DFT results

PET-OMat-S (machine-learned potential) predicts that ordered MnAl₀.₅In₀.₂₅Ga₀.₂₅ in #123 (1/1 superlattice) has a shear modulus (Hill average) of 68.55 GPa, a Young's modulus (Hill average) of 169.6 GPa, an elastic constant C11 of 183.6 GPa, an elastic constant C12 of 86.49 GPa, an elastic constant C13 of 73.22 GPa and an elastic constant C33 of 143.3 GPa.

SevenNet-l3i5 (machine-learned potential) predicts that YNi2In in Pmma has a shear modulus (Hill average) of 26.69 GPa, a Young's modulus (Hill average) of 72.68 GPa, a Poisson's ratio (Hill average) of 0.361, a longitudinal speed of sound in a polycrystal of 4.091 km/s, a transverse speed of sound in a polycrystal of 1.906 km/s and an elastic Debye temperature of 243.2 K.

SevenNet-0 (machine-learned potential) predicts that HfTiCu3 in P4mm (1 + 1 superlattice) has a shear modulus (Hill average) of 27.31 GPa, a Young's modulus (Hill average) of 76.80 GPa, a highest zone-centre vibration of the computed cell of 283.2 cm⁻¹ and a Poisson's ratio (Hill average) of 0.406.

PET-MAD-S 1.6 (machine-learned potential) predicts that AsBGeSi in #24 (1/1 superlattice) has a shear modulus (Hill average) of 68.49 GPa, a Young's modulus (Hill average) of 166.8 GPa, a highest zone-centre vibration of the computed cell of 691.0 cm⁻¹, a Poisson's ratio (Hill average) of 0.218, a Vickers hardness (empirical estimate) of 10.34 GPa and a longitudinal speed of sound in a polycrystal of 6.463 km/s.

MACE-MPA-0 (machine-learned potential) predicts that CaGeN in #129 has a shear modulus (Hill average) of 42.10 GPa, a Young's modulus (Hill average) of 107.4 GPa, an elastic constant C11 of 137.8 GPa, an elastic constant C12 of 49.76 GPa, an elastic constant C13 of 30.78 GPa and an elastic constant C33 of 229.8 GPa.

PET-OMat-S (machine-learned potential) gives U2AsPS2 in P4/nmm (1 + 1 superlattice) a shear modulus (Hill average) of 60.41 GPa, a Young's modulus (Hill average) of 149.0 GPa, an elastic constant C11 of 165.8 GPa, an elastic constant C12 of 101.9 GPa, an elastic constant C13 of 39.92 GPa and an elastic constant C33 of 154.9 GPa.

PET-MAD-S 1.6 (machine-learned potential) predicts that MgHf2C in R-3m has a shear modulus (Hill average) of 59.44 GPa, a Young's modulus (Hill average) of 145.9 GPa, an elastic constant C11 of 225.0 GPa, an elastic constant C12 of 25.20 GPa, an elastic constant C13 of 38.26 GPa and an elastic constant C33 of 156.1 GPa.

MACE-MPA-0 (machine-learned potential) predicts that AuNi₃ in #12 has a shear modulus (Hill average) of 65.42 GPa, a Young's modulus (Hill average) of 173.5 GPa, a highest zone-centre vibration of the computed cell of 237.8 cm⁻¹, a Poisson's ratio (Hill average) of 0.326, a longitudinal speed of sound in a polycrystal of 4.570 km/s and a transverse speed of sound in a polycrystal of 2.321 km/s.